RuNi8 in I4/mmm
functional: HSEsol
magnetic moment: 0.98 μB/atom

In$_{2}$GaTeSe$_{2}$ in Cm, #8
functional: PET-OMat-S+D3(BJ) (machine-learned potential)
shear modulus (Hill average): 14.68 GPa
Young's modulus (Hill average): 37.23 GPa
Poisson's ratio (Hill average): 0.268

LaRuIrB$_{2}$ (lanthanum ruthenium iridium boride) in I$\bar{4}$m2, #119, (100) surface plane, 7.8 Å slab
functional: DFT-PBEsol
surface energy: 2.33 J/m2

KLiZnTe2 in C2/m, (100) surface, 12.0 Å film
functional: N12-SX
computed band gap: 2.37 eV